Na2Mg2NiH6 [Pnma]
functional: r²SCAN
quadrupole coupling size (Ni): 1.94 MHz
highest NQR line (Ni): 0.983 MHz